Formula & Space group & Case & Method & Remark & Result \\
\hline
ordered Sn0.5Ge0.5SSe & Pm & +2.4% uniaxial strain along [001] & LDA & - & strain energy Es 4.397 meV atom⁻¹; axial stress under uniaxial loading (tensile positive) 2.689 GPa \\
LuNiO4Sc & I4mm & - & LAK & - & magnetic moment per atom 0.3 Bohr magnetons per atom \\
ClCsFH & Ima2 & - & PBEsol & doubtful & min. F–1NN distance 1.029 angstrom; longest F bond length in the first coordination shell 1.029 angstrom \\
orthorhombic BiF3 & - & - & r2SCAN & - & computed smallest direct gap 5.080 eV \\
Al9NbTaTi & Fmm2 & +1.5% shear strain between [001] and [010] & SevenNet-0 (machine-learned potential) & - & strain energy Es 0.275 meV atom⁻¹; τ 0.370 GPa \\
PbS & - & freestanding sheet & r2SCAN & - & EA 2.5 eV \\
AgCa2Co & P4/mmm & +1% biaxial strain in the (001) plane & PBEsol & - & volume per atom 21 A^3/atom \\
GeO4Sn2Zn & Cm & at 8 GPa & rev-vdW-DF2 & - & longest Sn bond length in the first coordination shell 2.310 angstrom; volume change -11.96 % \\
Se3W & P4/nmm & - & GFN1-xTB (tight binding) & - & electronic density of states near the Fermi level (within about 0.2 eV) 0.194 states/eV per atom; ΔE (vs. P4/ncc phase) 254.7 meV atom⁻¹ \\
CoGe4Ni7Si4 & Pm & -1% biaxial strain in the (010) plane & r2SCAN & - & lattice constant a 5.129 angstrom; b lattice parameter 3.416 angstrom; cell length c 11.36 angstrom; mass per unit volume 7.283 g/cm3; mean nearest-neighbor separation 2.285 angstrom; min. Si–1NN distance 2.236 angstrom \\
ZrSnS2Se2 & - & sheet, +2% uniaxial strain along a shortest lattice vector, other dimensions held & optB88-vdW & doubtful: this method may have relaxed the cell to another structure than the given one & strain energy Es 2.158 meV atom⁻¹ \\
AuCu3Mg2 & R-3m & +0.75% biaxial strain in the (0001) plane & PBE & - & electronic density of states near the Fermi level (within about 0.2 eV) 0.427 states/eV per atom; strain energy Es 0.852 meV atom⁻¹; average of the two in-plane principal stresses (tension taken as positive) 1.224 GPa \\
Al5W & P6322 & +0.8% uniaxial strain along [0001] & LDA & - & volume per atom 15 A^3/atom \\
IrSi2V & Pmc21 & -1% biaxial strain in the (001) plane & r2SCAN & - & volume per atom 13 A^3/atom \\
LuZn3PAs2 & P-6m2 & +0.5% uniaxial strain along [0001] & PBE0@PBE & - & computed E_gap 2.2 eV \\
AlN & - & freestanding sheet & PBEsol & - & direction-averaged hole mass mh (harmonic mean) 1.471 m_0 \\
BGeIn & P63/mmc & - & r2SCAN & doubtful: the k-mesh, or the interpolation on it, may be too coarse & electronic density of states near the Fermi level (within about 0.2 eV) 0.271 states/eV per atom \\
Se2Te2TiV & - & freestanding sheet, +2% biaxial strain in its plane & LDA & - & magnetic moment per atom 0.2 Bohr magnetons per atom \\
2H-Se2W & - & -2% biaxial strain in the (0001) plane & PBE+D3(BJ) & - & minimum optical phonon frequency ω_min at the Γ point (imaginary modes negative) 27.80 cm⁻¹ \\
GaN3Sc2 & P-3m1 & - & PBE & - & volume per atom 11 A^3/atom \\
Ag9InBi2 & P-6m2 & - & PET-OMAD-S (machine-learned potential) & - & single-crystal elastic constant C44 11.85 GPa \\
quartz-type AsGaO4 & - & -0.8% uniaxial strain along [11-20] & PBEsol & doubtful & direction-averaged hole mass mh (harmonic mean) 3.485 m_0 \\
CuGe2O6Zn3 & P4mm & at 1.5 GPa & rev-vdW-DF2 & - & volume change -2.615 % \\
Fe2P-type BaI2 & - & - & PET-OMAD-S (machine-learned potential) & - & incompressibility 24 GPa \\